Computed values

Ge(100)-(2×1) with H-Ge-Ge-H surface dimers (one H per dimer atom), reaction Ge-H* + SiHCl3 → Ge-SiHCl2* + HCl, simulation cell cross-section 1.28 nm² by r2SCAN+rVV10 => H-Cl distance at the transition state (a bond that the reaction forms) 1.89 Å, Si-Ge distance at the transition state (a bond that the reaction forms) 2.78 Å, Ge-H distance at the transition state (a bond that the reaction breaks) 1.85 Å, Si-Cl distance at the transition state (a bond that the reaction breaks) 2.87 Å, lower bound on the transition state's imaginary frequency 556 cm-1
aminated m-HfO$_{2}$(001) with 3.8 bridging NH$_{2}$/nm² and 3.8 bridging OH/nm², reaction N-H* + MoO2Cl2 → N-MoO2Cl* + HCl, simulation cell cross-section 1.06 nm² by r2SCAN+rVV10 (remark: the slab has a lower form) => H-Cl distance at the transition state (a bond that the reaction forms) 1.38 Å, Mo-N distance at the transition state (a bond that the reaction forms) 2.11 Å, N-H distance at the transition state (a bond that the reaction breaks) 1.70 Å, Mo-Cl distance at the transition state (a bond that the reaction breaks) 3.66 Å, lower bound on the transition state's imaginary frequency 173 cm-1, zero-point correction to the transition-state energy (relative to the separated reactants) -0.10 eV